Calculated properties

We ran PBEsol on La2CoNiCu2Si4 in P2_1/m, #11 (2:2 superlattice) and found that its E_form is -0.71 eV/atom. When cesium dichlorobromide in R-3m, #166 is calculated with SevenNet-l3i5 (machine-learned potential), the E_form is -1.15 eV/atom. When VPdPt in Pmmm (1 + 1 superlattice) is calculated with rSCAN (remark: doubtful: it includes the strain energy of another functional's geometry), the E_form is -0.45 eV/atom. We ran HSE06 on AlGaTe2 in P4/mmm (3 + 3 superlattice) (remark: doubtful: it includes the strain energy of another functional's geometry) and found that its E_form is -0.26 eV/atom. We ran vdW-DF3-opt1 on SrAgBiS3 in P2_1/m, #11 (remark: doubtful: it includes the strain energy of another functional's geometry) and found that its E_form is -1.00 eV/atom. Experimentally, NbS2 (phase not stated) has a formation enthalpy of -356 kJ/mol (298.15 K). We ran optB88-vdW on NbS2 in P63/mmc (remark: doubtful: it includes the strain energy of another functional's geometry) and found that its E_form is -1.25 eV/atom. When ordered Sr0.5Ca0.5IrO3 in C2/m, #12 (2:2 superlattice) is calculated with LDA (remark: doubtful: it includes the strain energy of another functional's geometry), the E_form is -2.06 eV/atom. We ran vdW-DF-cx on pretulite (scandium phosphate) (remark: doubtful: it includes the strain energy of another functional's geometry) and found that its E_form is -3.05 eV/atom. When Sb3S2 in R-3m, #166 is calculated with PBEsol, the E_form is -0.10 eV/atom. We ran PBEsol on ordered ScTe0.5Se0.25S0.25 in R3m, #160 (1:1 superlattice) and found that its E_form is -1.55 eV/atom. We ran r2SCAN+rVV10 on Sr2FeCuO4 in Amm2, #38 (1:1 superlattice) (remark: doubtful: it includes the strain energy of another functional's geometry) and found that its E_form is -2.10 eV/atom. We ran HSE06 on RhAuCd2In2 in P4mm, #99 (1:1 superlattice) and found that its E_form is -0.25 eV/atom.